{"compound": "Fe2NiPt3", "space_group": "#123", "method": "HSEsol", "calculated bandgap energy [eV]": 0.00}
{"compound": "Pb3SeSn2Te4", "space_group": "#139", "system": "(001) slab, 15.8 Å thick film", "method": "LDA", "calculated bandgap energy [eV]": 0.19}